Simulation summary

SevenNet-0+D3(BJ) (machine-learned potential) run on tetragonal Ba2CaSe2F2 (P-4m2) finished: elastic constant C44 = 21.97 GPa, Poisson's ratio (Hill average) = 0.299, longitudinal speed of sound in a polycrystal = 3.888 km/s, transverse speed of sound in a polycrystal = 2.081 km/s, elastic Debye temperature = 231.0 K
Stillinger-Weber (force field) run on trigonal Cd3Zn3Se5Te (P3m1) finished: elastic constant C44 = 24.05 GPa, Poisson's ratio (Hill average) = 0.292, longitudinal speed of sound in a polycrystal = 4.203 km/s, transverse speed of sound in a polycrystal = 2.278 km/s, elastic Debye temperature = 255.4 K
PET-MAD-S 1.6 (machine-learned potential) run on hexagonal HfTiAsB (P6_3mc), on the lattice of HfTiAsP finished: elastic constant C44 = 93.40 GPa, Poisson's ratio (Hill average) = 0.177, longitudinal speed of sound in a polycrystal = 5.097 km/s, transverse speed of sound in a polycrystal = 3.191 km/s, elastic Debye temperature = 403.4 K
SevenNet-0 (machine-learned potential) run on trigonal MgHg7S5Se3 (P3m1) finished: elastic constant C44 = 10.22 GPa, Poisson's ratio (Hill average) = 0.375, longitudinal speed of sound in a polycrystal = 3.035 km/s, transverse speed of sound in a polycrystal = 1.359 km/s, elastic Debye temperature = 150.3 K
DFT-LDA run on tetragonal Pb5CdSe3S3 (P4/mmm) finished: elastic constant C44 = 18.71 GPa, Poisson's ratio (Hill average) = 0.275, longitudinal speed of sound in a polycrystal = 3.605 km/s, transverse speed of sound in a polycrystal = 2.008 km/s, elastic Debye temperature = 227.7 K
MACE-MPA-0 (machine-learned potential) run on tetragonal ZnTa2O6 (P4_2/mnm) finished: elastic constant C44 = 75.52 GPa, Poisson's ratio (Hill average) = 0.301, longitudinal speed of sound in a polycrystal = 6.005 km/s, transverse speed of sound in a polycrystal = 3.206 km/s, elastic Debye temperature = 467.1 K
SevenNet-l3i5 (machine-learned potential) run on hexagonal Zr6PtSe2 (P-62m) finished: elastic constant C44 = 52.63 GPa, Poisson's ratio (Hill average) = 0.359, longitudinal speed of sound in a polycrystal = 4.591 km/s, transverse speed of sound in a polycrystal = 2.150 km/s, elastic Debye temperature = 263.9 K
PET-OMat-S (machine-learned potential) run on tetragonal Hf5Ga3 (P4/mmm) (remark: doubtful: it relaxed to a cell whose proportions differ from the given one's by over 8%) finished: elastic constant C44 = 67.62 GPa, Poisson's ratio (Hill average) = 0.385, longitudinal speed of sound in a polycrystal = 3.561 km/s, transverse speed of sound in a polycrystal = 1.542 km/s, elastic Debye temperature = 192.2 K
PET-MAD-S 1.6 (machine-learned potential) run on rhombohedral Zr5W2 (R-3m) (remark: doubtful: the cells may differ in a second way, such as a distortion that only some of them made, so their differences needn't come from the stated change) finished: elastic constant C44 = 8.56 GPa
SevenNet-0 (machine-learned potential) run on tetragonal VMoPt8 (P4/m) finished: elastic constant C44 = 83.61 GPa, Poisson's ratio (Hill average) = 0.403, longitudinal speed of sound in a polycrystal = 4.236 km/s, transverse speed of sound in a polycrystal = 1.707 km/s, elastic Debye temperature = 231.4 K
MACE-MPA-0+D3(BJ) (machine-learned potential) run on rhombohedral CdHg3MgTe5 (R3m) finished: elastic constant C44 = 10.29 GPa, Poisson's ratio (Hill average) = 0.355, longitudinal speed of sound in a polycrystal = 2.883 km/s, transverse speed of sound in a polycrystal = 1.368 km/s, elastic Debye temperature = 140.2 K
DFT (PBEsol) run on tetragonal GeSnTe2 (P4/mmm) finished: elastic constant C44 = 21.00 GPa, Poisson's ratio (Hill average) = 0.214, longitudinal speed of sound in a polycrystal = 3.905 km/s, transverse speed of sound in a polycrystal = 2.356 km/s, elastic Debye temperature = 253.8 K
DFT (PBEsol) run on wurtzite HgTe, on the lattice of CdTe finished: elastic constant C44 = 11.35 GPa, Poisson's ratio (Hill average) = 0.362, longitudinal speed of sound in a polycrystal = 2.790 km/s, transverse speed of sound in a polycrystal = 1.296 km/s, elastic Debye temperature = 133.8 K; vs experimental value: unstrained HgTe (F-43m): Poisson's ratio = 0.35 (290 K, Hill average from single-crystal stiffnesses), longitudinal speed of sound = 2.76 km/s (298 K), Debye temperature = 141.5 K
PET-OMat-S (machine-learned potential) run on tetragonal Nb2MnPd9 (P4/mmm) finished: elastic constant C44 = 94.16 GPa, Poisson's ratio (Hill average) = 0.304, longitudinal speed of sound in a polycrystal = 5.046 km/s, transverse speed of sound in a polycrystal = 2.677 km/s, elastic Debye temperature = 356.9 K
SevenNet-l3i5 (machine-learned potential) run on hexagonal Y3O (P6_322) finished: elastic constant C44 = 10.20 GPa, Poisson's ratio (Hill average) = 0.429, longitudinal speed of sound in a polycrystal = 4.463 km/s, transverse speed of sound in a polycrystal = 1.571 km/s, elastic Debye temperature = 189.8 K
PET-OMat-S (machine-learned potential) run on rhombohedral Nb4C3P (R-3m) finished: elastic constant C44 = 116.1 GPa, Poisson's ratio (Hill average) = 0.292, longitudinal speed of sound in a polycrystal = 7.341 km/s, transverse speed of sound in a polycrystal = 3.980 km/s, elastic Debye temperature = 566.9 K
MACE-MPA-0 (machine-learned potential) run on rhombohedral SrZnO2 (R-3m) finished: elastic constant C44 = 3.88 GPa, Poisson's ratio (Hill average) = 0.392
PET-OMat-S (machine-learned potential) run on YCuSi (P63/mmc) finished: elastic constant C44 = 64.32 GPa, Poisson's ratio (Hill average) = 0.241, longitudinal speed of sound in a polycrystal = 5.676 km/s, transverse speed of sound in a polycrystal = 3.314 km/s, elastic Debye temperature = 413.6 K
PET-OMat-S (machine-learned potential) run on SrBaAs (I4/mmm) finished: elastic constant C44 = 16.31 GPa, Poisson's ratio (Hill average) = 0.206, longitudinal speed of sound in a polycrystal = 3.285 km/s, transverse speed of sound in a polycrystal = 1.999 km/s, elastic Debye temperature = 199.6 K
MACE-MPA-0 (machine-learned potential) run on tetragonal WRh2Ga (I4/mmm) finished: elastic constant C44 = 89.09 GPa, Poisson's ratio (Hill average) = 0.354, longitudinal speed of sound in a polycrystal = 5.319 km/s, transverse speed of sound in a polycrystal = 2.527 km/s, elastic Debye temperature = 347.1 K
DFT (PBEsol) run on hexagonal CaRh3Ge2 (P6/mmm) finished: elastic constant C44 = 87.59 GPa, Poisson's ratio (Hill average) = 0.276, longitudinal speed of sound in a polycrystal = 5.691 km/s, transverse speed of sound in a polycrystal = 3.167 km/s, elastic Debye temperature = 410.2 K
MACE-MPA-0 (machine-learned potential) run on hexagonal Ti3Ru3Si2Ge (P-6) (remark: doubtful: it relaxed to a cell whose proportions differ from the given one's by over 8%) finished: elastic constant C44 = 94.92 GPa, Poisson's ratio (Hill average) = 0.323, longitudinal speed of sound in a polycrystal = 6.432 km/s, transverse speed of sound in a polycrystal = 3.288 km/s, elastic Debye temperature = 449.2 K
PET-OMat-S (machine-learned potential) run on rhombohedral Sc2Co3Sn2 (R3m) finished: elastic constant C44 = 66.64 GPa, Poisson's ratio (Hill average) = 0.281, longitudinal speed of sound in a polycrystal = 5.241 km/s, transverse speed of sound in a polycrystal = 2.894 km/s, elastic Debye temperature = 375.7 K
MACE-MPA-0 (machine-learned potential) run on hexagonal Zn4InAlO7 (P6_3/mmc) finished: elastic constant C44 = 44.67 GPa, Poisson's ratio (Hill average) = 0.344, longitudinal speed of sound in a polycrystal = 6.205 km/s, transverse speed of sound in a polycrystal = 3.027 km/s, elastic Debye temperature = 441.9 K